DFT results

With HSE06 ΔSCF on r²SCAN+rVV10 geometries, we obtain for a C atom (bonded to 3 H and N; C-N 1.45 Å; one of 7 alike) of intact adsorbed Zr(NMe2)4 on clean monoclinic ZrO2(-111) surface (areal coverage of 0.75 per square nanometer) (remark: its lab check passed, but had no case like this; at best metastable, as a reacted form is lower) a binding energy Eb of the carbon 1s level with respect to the vacuum level of the surface without adsorbates (calibrated to one measured line) of 290.46 eV.